Computed values

AlPt2O6 [Pnnm] | DFT-r2SCAN | elastic constant (C11) 177 GPa | elastic constant (C12) 120 GPa | elastic constant (C13) 159 GPa | elastic constant (C22) 416 GPa | elastic constant (C23) 160 GPa | elastic constant (C33) 385 GPa
Au2Cs3Br [P4/mmm] | DFT-r2SCAN | volume 39.6 Å³/atom
RbAgPu2Te4 [Cmcm] | r2SCAN+rVV10 | mean Bader charge (Rb) 0.79 e | mean Bader charge (Ag) 0.03 e | mean Bader charge (Pu) 1.60 e | mean Bader charge (Te) -1.01 e
La4CS3 [P2/c] | DFT-r2SCAN | absorption of a small sphere in water (400 to 700 nm) 14 μm²/μm³ | absorption of a small sphere in water (700 to 1350 nm) 23 μm²/μm³
UTeF [P-6m2] | DFT-r2SCAN | sizes of spin moments (with spin-orbit coupling, U) 2.35 μB | net spin moment (with spin-orbit coupling) 2.89 μB per formula unit
Mg2Pt9Ag [P4/mmm] | DFT-r2SCAN | volume 15.3 Å³/atom
SnAg2SrSe2S2 [C2] | r2SCAN+rVV10 | electrons per atom (filled shells, Ag 4d) 9.8 | band centre from the valence band top (filled shells, Ag 4d) -4.46 eV | electrons per atom (filled shells, Sn 5s) 1.2 | band centre from the valence band top (filled shells, Sn 5s) -9.70 eV | electrons per atom (filled shells, Sn 5p) 2.0 | electrons per atom (filled shells, Se 4p) 4.8
Hg3YCs2F12 [R-3m] | DFT-r2SCAN | nearest neighbours (Y–F) 2.17 Å | nearest neighbours (Hg–F) 2.19 Å | nearest neighbours (Cs–F) 3.05 Å
Ba3CrN4 [Pnma] | DFT-r2SCAN | formation energy -1.01 eV/atom
Ti3VN [Pm-3m] | DFT-r2SCAN | absorption of a small sphere in water (400 to 700 nm) 13 μm²/μm³ | absorption of a small sphere in water (700 to 1350 nm) 5.1 μm²/μm³
IrRhNiW [I-4m2] | DFT-r2SCAN | mean Bader basin volume (W) 12.8 Å³ | mean Bader basin volume (Ni) 10.5 Å³ | mean Bader basin volume (Rh) 14.3 Å³ | mean Bader basin volume (Ir) 16.6 Å³
PaRb2OCl5 [I4mm] | r2SCAN+rVV10 | energy above hull 47 meV/atom | cohesive energy 4.49 eV/atom | density 3.78 g/cm³ | formation energy with spin-orbit coupling -2.505 eV/atom
RhPdCu3 [Cm] | DFT-r2SCAN | permittivity at 633 nm (ε1) -14 | permittivity at 633 nm (ε2) 21
Ag2NaK3As2 [Pm] | r2SCAN+rVV10 | distance to the next valence band 0.16 eV
TaMnBa2O6 [I4/mmm] | r2SCAN+U | electron density of states mass 2.2 m_e | effective density of conduction states at 300 K 8.2e+19 per cm³ | distance to the next conduction band of its spin 1.54 eV | hole mass 0.77 m_e | hole density of states mass 1.9 m_e | effective density of valence states at 300 K 6.4e+19 per cm³
RbTlMgCl4 [P21/m] | r2SCAN+rVV10 shifted to the HSE06 gap | refractive index at 589 nm (along b) 1.75 | refractive index at 589 nm (perpendicular to the bc plane) 1.79 | refractive index at 589 nm (along c) 1.80
TaInCoSe3 [P21/m] | DFT-r2SCAN | quadrupole coupling size (In) 75.9 MHz | highest NQR line (In) 11.6 MHz | field gradient Vzz (Ta) -9.29 ×10²¹ V/m² | field gradient's asymmetry (Ta) 0.41 | quadrupole coupling size (Ta) 712 MHz | highest NQR line (Ta) 150 MHz
Ni4Al3Si [R3] | DFT-r2SCAN | electrons per atom (filled shells, Ni 3d) 8.9 | band centre from the Fermi level (filled shells, Ni 3d) -2.74 eV | electrons per atom (filled shells, Al 3p) 2.4 | band centre from the Fermi level (filled shells, Al 3p) -4.84 eV | electrons per atom (filled shells, Si 3p) 3.0 | band centre from the Fermi level (filled shells, Si 3p) -5.15 eV
Ce2SiCl2 [R-3m] | r2SCAN+rVV10 | distance to the next valence band of its spin 0.00 eV
C32H28Co3N6O10 [P-1] | DFT-HSE06 | computed band gap 2.98 eV
Zr3SnP [Cmcm] | DFT-r2SCAN | reflectance (450 nm) 44 % | reflectance (550 nm) 47 % | reflectance (633 nm) 51 % | reflectance (650 nm) 51 %
Ti6CON [P42nm] | DFT-r2SCAN | mean Bader charge (Ti) 1.00 e | mean Bader charge (C) -2.44 e | mean Bader charge (O) -1.53 e | mean Bader charge (N) -2.04 e
Mn2O4B [P21/c] | r2SCAN+U | electron effective mass 13.00 m_e
Sn3PtBa2 [Pmm2] | DFT-r2SCAN | bulk modulus 43 GPa